Computed values

With MACE-MPA-0 (machine-learned potential), we obtain for cubic SiGe₂P₄ (Fd3̄m) an alloy formation enthalpy from the Fd3̄m parent compounds Ge₃P₄ and Si₃P₄ of 34.90 meV atom⁻¹, a Voigt-Reuss-Hill Poisson ratio ν_VRH of 0.386, a polycrystalline longitudinal sound velocity of 5.424 km/s, a polycrystalline transverse sound velocity of 2.335 km/s and a θD from elastic constants of 294.2 K.